Computed values

Formula & Space group & Case & Theory & Remark & Result \\
\hline
HfSiO4 & #141 & Hf-site Mn, charge -1, spin 2, about C2v symmetry, nucleus: O with 1 Si at 1.61 Å, 1 Hf at 2.07 Å and 1 Mn at 2.22 Å, 2.22 Å from the atom with the most spin, mean of 2 alike & r²SCAN on HSE06 geometries & - & ¹⁷O quadrupole coupling constant -2.77 MHz; Voronoi spin population of the atom 0.044 electrons \\
monoclinic HfO2 & #14 & defect pair of Hf-site Si and Hf-site Si, total spin moment of 0 μB in the 0 charge state and 1 μB in the -1 charge state & HISS & one charge is never the lowest (negative U); from an extrapolated curve; such values missed their lab check & lattice relaxation energy in charge state -1, starting from the relaxed structure of charge state 0 3.12 eV \\
baddeleyite (ZrO2) & - & defect pair of Zr-site Ga and Zr-site Hf, 0 charge state, S = 1/2, symmetry close to C1 & HSE06 & a lower, rearranged state exists & net unpaired spin on all gallium atoms combined -0.01 electrons; net unpaired spin on all hafnium atoms combined 0.00 electrons; net unpaired spin on all oxygen atoms combined 1.03 electrons; net unpaired spin on all zirconium atoms combined -0.03 electrons \\
uncovered (111) face of iridium & - & C atom (bonded to H and 2 C, and to Ir of the surface; one of 4 alike) of intact adsorbed CoCp2, coverage 0.98 × 10¹⁴ cm⁻² & RPBE ΔSCF on r²SCAN+rVV10 geometries & its lab check passed, but had no case like this; partly dissociated, with a bond stretched by over 18%; may be in another magnetic state & C 1s binding energy (referenced to the Fermi level, calibrated to one measured line) 283.71 eV \\
the reactant complex of the gas-phase reaction Mo(cyclo[CH2CHCHCHCHCHCH])(CO)2 + Si(OH)(CH3)(OSiH3)2 → MoH(cyclo[CH2CHCHCHCHCHCH])(OSi(CH3)(OSiH3)2)(CO)2 & - & singlet; second reactant: a molecular model of a silanol beside a methyl; surface modeled: a low-k organosilicate & PW6B95-D3(BJ)//ωB97X-D3(BJ) & not checked against measurements & enthalpy at 298 K with respect to the infinitely separated reactants -130.6 kJ mol⁻¹ \\
Be/Ge co-doped rocksalt GaN with 4.17% Be and 4.17% Ge on the cation sites & - & σ = 0, single SQS configuration, Ga44Be2Ge2N48 & r²SCAN+rVV10 & - & average volume per cation 18.60 Å3 \\
MgO & Fm-3m & cleavage on the (210) plane, with a stepped cut in a cell of 4.20 × 9.38 Å & r2SCAN & not checked against measurements & relaxed cleavage energy (sum over both faces, most stable structure found in r2SCAN) 3.25 J m-2 \\
gas-phase addition pathway from WOF4 + H2S to W(OH)(SH)F4 & - & - & r²SCAN-D4//ωB97X-D3(BJ) & not checked against measurements & enthalpy of reaction at 298 K 16.1 kJ mol⁻¹ \\
2H-WS2 (space group P63/mmc) with Mo replacing 4.17% of the W atoms (7.7×10²⁰ cm⁻³) & - & neutral dopants periodically arranged in the layered bulk, cell fixed to the undoped r2SCAN+rVV10 one, spin-orbit interaction omitted & HSE06 on r²SCAN+rVV10 geometries & this method missed its lab check & calculated ΔE_g on doping (host-like band edges) -0.004 eV \\
Mn substitution for Ni at the Σ11 (113)[1-10] symmetric tilt GB in fluorite NiSi2 & - & one segregated atom for every 0.72 nm² of boundary & PBEsol & not checked against measurements; the cut leaves faces that lie above the crystal's plain ones & Δ(2γ_int) per solute atom in the Rice-Wang model, solute at its most stable site on either fracture surface (negative = embrittling) 1.18 eV \\
reaction MoO(PhMe)* → MoO* + PhMe* on Mo(110) & - & - & harmonic transition-state theory on rev-vdW-DF2 & this method missed its lab check on barriers; an adsorbate's ring lies on the surface, and has nearly left its metal; the saddle has no imaginary mode on a rigid slab & log10(k_1/s⁻¹), forward step, T = 200 °C 3.3; log10(k_1/s⁻¹), forward step, T = 300 °C 5.0; log10(k_1/s⁻¹), forward step, T = 400 °C 6.2 \\
bare (010) facet of the β polymorph of Ga2O3 & - & ordered monolayer of the phosphonic acid C6H7O3P (R-PO(OH)2 → RPO3H* + H*, R = phenyl, H* on a surface anion), Γ = 2.91 molecules nm⁻², 2/cell & optB88-vdW on rev-vdW-DF2 geometries & this kind of calculation missed its lab check; such changes were mostly too negative; protons moved, so the layer isn't quite the equation's product; includes a rearrangement of the surface & change in work function after coating, taken as the vacuum-level step with band bending neglected -1.13 eV \\
ZnSe (F-43m) at a substitutional Na doping level of 6.9×10²⁰ cm⁻³ (Zn-site dopant fraction x = 3.12%) & - & periodically doped with neutral impurities, r2SCAN cell parameters from before doping & r2SCAN & not checked against measurements & average linear lattice strain if the cell were allowed to relax 0.289 %; linear lattice dilation per unit dopant density 4.20 Å3; calculated shift in band-gap energy when only the dopants' lattice strain is included -0.037 eV \\
8-formula-unit perovskite SrZrO3 cell containing 2 Sc in place of Zr and 1 vacant O site & - & lowest-energy ordering sampled, stress-free Pm structure, pseudocubic axes labeled so that a ≤ b ≤ c & PBEsol on r²SCAN+rVV10 geometries & not checked against measurements & average a-axis dynamical effective charge of scandium 2.80 e; mean Sc BEC along b 4.45 e; mean Z*_cc(Sc) 4.50 e; average a-axis dynamical effective charge of oxygen -2.66 e; mean O BEC along b -2.74 e; mean Z*_cc(O) -2.75 e \\
Si3N4/Al0.25Ga0.75N structure with polar interfaces & - & Si atom (bonded to 1 H at 1.42 Å and 3 N at 1.75 to 1.78 Å; bonded to the added H; 5.7 Å into the amorphous Si3N4 from the interface at the metal face (0001) of Al0.25Ga0.75N) at interstitial H (charge -1; 5.4 Å into the amorphous Si3N4 from the interface at the N face (000-1) of Al0.25Ga0.75N) in a stack & PBEsol ΔSCF on HSE06 geometries & atoms' shifts narrowly missed their lab check; one small model of the interface; includes a wider rearrangement of the stack; the frozen core made Si's shifts 12% too large in test molecules & Si 2p BE shift (reference: mean peak position inside the amorphous Si3N4, defect absent) -1.01 eV; Si 2p core-level shift in the initial-state approximation, relative to the average for atoms inside the amorphous Si3N4 in the absence of the defect -0.99 eV; screening contribution to the Si 2p binding-energy shift with respect to the average inside the a-Si3N4 without the defect -0.02 eV \\
solid C3H6AsN (SMILES C[As](C)C#N) & - & crystalline molecular solid, P-1 symmetry, primitive-cell Z = 2 & r²SCAN+rVV10//rev-vdW-DF2 & the same calculation in rev-vdW-DF2 missed its lab check on differences between like compounds & electronic sublimation energy (no vibrational corrections) 75.6 kJ mol⁻¹; heat of sublimation at 298 K 70.5 kJ mol⁻¹ \\
amorphous Ga-Zn oxide (Ga:Zn = 5:1) & - & O atom (bonded to 3 Ga; 2.54 Å from the defect) at an O vacancy (charge +2; the missing O was bonded to 2 Ga and 1 Zn; nearest metals Ga at 2.1 Å, Ga at 2.5 Å, Zn at 2.6 Å, Ga at 2.9 Å and Ga at 3.3 Å) & r2SCAN & such values missed their lab check; a learned potential made the glass; includes a lasting rearrangement of the glass & C_Q(¹⁷O) 5.87 MHz; quadrupolar asymmetry 0.35 \\
As DB (backed by 2 Ga) near the Al2O3/GaAs(001) interface (As-terminated GaAs) & - & 0.7 Å into the GaAs from interface 1, the upper As-terminated (001) face of GaAs against Al2O3, total charge 0, reaction: As• + H2 → As-H + H & LC-ωPBE & one path at one site in one model; not checked against measurements & energy of the separated products relative to the separated reactants 1.47 eV \\
α-quartz SiO2(10-10) with 7.6 × 10¹⁴ vicinal silanols cm⁻² & - & etch step (*O)Si(OH)3 + H2O(g) + H2O(g) → *OH + H2O(g) + Si(OH)4(g) (H2O breaking the last Si-O back bond, with a second H2O as the proton's relay; once the site has reacted with 2 H2O), 1.31 nm² supercell & HSE06-D3(BJ)//r²SCAN+rVV10 & not checked against measurements & coadsorption energy E_coads of both reactant molecules (negative = bound) -1.32 eV; ΔE_rxn (separated reactants → separated products, best site found) 0.82 eV \\
neutral Si–O bond hydrolysis in SiF3–OSi(OH)3 (SiO2 cluster model) in water & - & no further explicit solvent waters, etchant at 1 M, associative pathway & ωB97M-V/C-PCM//B3LYP-D4 & this method missed its lab check & Δ‡G at 25 °C (greatest increase from the reactants or any preceding local minimum) 116.7 kJ mol⁻¹; log₁₀(k_TST/s⁻¹) per bond (pure H₂O, 25 °C) -7.7 \\
first transition state in the aqueous oxidation of the Si-Si bond of SiH-Si at a corner of a ten-atom cage cut from silicon and capped with H, as on a (111) face (a cluster model of silicon) by H2O2 with NH3 & - & 3 further explicit waters, etchant at 1 mol/L, its parts already together, multistep oxidation; at this point: Si-O forms & ωB97M-V/SMD//B3LYP-D4 & - & Si-Si Wiberg bond order (bond to the leaving group) 0.97; net atomic charge of the silicon centre from intrinsic atomic orbitals 0.02 e; leaving-silicon IAO charge 0.35 e \\
interstitial H in amorphous In-Sn-Zn oxide (In:Sn:Zn = 1:1:1) & - & charge -1, with H bonded to Zn at 1.72 Å, In at 1.87 Å, and 2.41 Å from the nearest O & r2SCAN & a learned potential made the glass; this method's wavenumbers just missed their lab check & wavenumber of the stiffest harmonic H mode 1467 cm-1; Bader charge of the hydrogen atom -0.44 e \\
amorphous In-Ga oxide (In:Ga = 1:1) & - & In atom (bonded to 5 O; 3.88 Å from the defect) at an O vacancy holding two H (charge 0; as two H on metals; the missing O was bonded to 3 In and 1 Ga; nearest metals In at 1.9 Å, In at 2.1 Å, Ga at 2.4 Å, In at 2.5 Å and In at 3.9 Å) & r2SCAN & such values missed their lab check, which had only other elements; a learned potential made the glass; the sign means little, as η is near 1 & indium-115 quadrupolar coupling C_Q 126 MHz; quadrupolar asymmetry 0.99 \\
interstitial hydrogen in amorphous indium silicon oxide (In:Si = 5:1) & - & mean over samples, E_F = E_c, versus ½H2 & r2SCAN & a learned potential made the glass; not checked against measurements & formation energy of the energetically most favourable site, charge +1 -1.44 eV; E_form at the most stable site (q = -1, hydride only for q = -1) 0.81 eV \\
aqueous conversion of [Ga(C6H12NO4)(H2O)2]²⁺ (octahedral, singlet, ligand bound by 2 alcohol OH, 1 amine N and 1 carboxyl O, protonated at coordinated alcohol O ×2) to [Ga(C6H12NO4)(H2O)3]²⁺ (octahedral, singlet, ligand bound by 1 alcohol OH, 1 amine N and 1 carboxyl O, protonated at alcohol O and coordinated alcohol O) & - & balanced by liquid water; ligand, in any protonation state: bicinate & ωB97M-V/SMD//B3LYP-D4 with 12 explicit outer waters and a learned potential's vibrations & not checked against measurements; unsure by about 10 kJ/mol & standard Gibbs free energy change at 25 °C 22.0 kJ mol⁻¹ \\
single Co atom adsorbed on the Rh(111) surface at 1/4 ML Cl coverage & - & - & PBEsol & the added element's arrangement is assumed & nearest-neighbor Cl distance at the saddle point of the minimum-barrier hop 2.14 Å; height h at the TS of the most favorable hop, above the top atom of the clean surface 0.01 Å; q_Bader(TS), lowest-barrier hop 0.53 e; magnitude of the Hirshfeld atomic spin population N↑ − N↓ of the adatom at the easiest hop's saddle point 1.75 μB \\
SiH3Cl on Co/Si-terminated CoSi(100) in the presence of preadsorbed PF3 (4.3 × 10¹⁴ cm⁻²) & - & 1.17 nm² surface supercell & optB88-vdW//rev-vdW-DF2 & the same calculation in rev-vdW-DF2 missed its lab check on clean surfaces; it may split as it lands & chemisorption or physisorption energy (negative if bound) -1.10 eV; adsorption energy difference from the bare surface (positive if weaker) 0.40 eV \\
[Rh(C2H7NO)(H2O)4]³⁺(aq) & - & octahedral, singlet, ligand bound by 1 alcohol OH and 1 amine N, protonated at coordinated alcohol O; ligand, in any protonation state: ethanolamine & ωB97M-V/SMD//B3LYP-D4 with 12 explicit outer waters & - & total intrinsic atomic orbital (IAO) charge on the outer waters 0.81 e \\
hydroxylated (0001) surface of α-Al2O3 at a bridging OH coverage of 15.3 nm⁻² & - & band of the O-H stretch of weakly hydrogen-bonded OH bonded to two Al (the higher in wavenumber of 2 such; one mode per cell) at the reacting site before the step O-SiMe3* + AlMe3 → O-AlMe2* + SiMe4 (earlier: SiMe3(NMe2) binds at O-H and loses NMe2 as HNMe2), 1.4 nm² supercell & rev-vdW-DF2 & - & mean internuclear distance r of the bonds taking part in the stretch 0.966 Å \\
[Sn(H3SiO4)2(OH)2(H2O)2]⁰(aq) & - & octahedral, singlet, ligand bound by 2 O, protonated at O ×6; ligand, in any protonation state: silicate & ωB97M-V/SMD//B3LYP-D4 with no outer waters & - & lowest Sn–O_ligand Wiberg bond index 0.52; maximum Wiberg bond index between Sn and ligand O 0.53; smallest Sn–O(hydroxide) Wiberg bond index (WBI) 0.58; largest Sn–O(hydroxo) Wiberg bond index 0.64; smallest WBI between Sn and a coordinated water molecule 0.29; max. WBI(Sn–OH2) 0.31 \\
gaseous MoClBr2 & - & name: dibromochloromolybdenum & binary-encounter-Bethe (BEB) theory on G0W0 levels//ωB97X-D3(BJ) & not checked against measurements & rate coefficient for ionization by electron impact (Maxwell–Boltzmann distribution, k_BT_e = 2 eV) 5.5e-16 m³/s; rate coefficient for ionization by electron impact (Maxwell–Boltzmann distribution, k_BT_e = 3 eV) 4.5e-15 m³/s; rate coefficient for ionization by electron impact (Maxwell–Boltzmann distribution, k_BT_e = 5 eV) 2.8e-14 m³/s; rate coefficient for ionization by electron impact (Maxwell–Boltzmann distribution, k_BT_e = 10 eV) 1.4e-13 m³/s \\
Pbcn-phase HfO2 with Mg and Nb substituting 6.25% and 12.5% of the cations, respectively & - & σ = 0, single SQS configuration, Hf26Nb4Mg2O64 & r2SCAN & not checked against measurements & shortest pseudocubic lattice parameter 4.877 Å; pseudocubic lattice parameter b_pc, with a_pc ≤ b_pc ≤ c_pc 5.196 Å; longest cell edge in the pseudocubic setting 5.724 Å \\